Calculated properties

1. CaAg4P2 (001) surface (#136), t_film = 6.1 Å: v2-sregTM calculated bandgap 0.00 eV
2. BeCu2I4 (#121): HSE06 calculated bandgap 3.65 eV
3. CaSn2P2 (#166): HSE03 calculated bandgap 0.00 eV
4. YAg2Al2 (P4/nmm), (110) surface, 8.5 Å film: HSE06 calculated bandgap 0.00 eV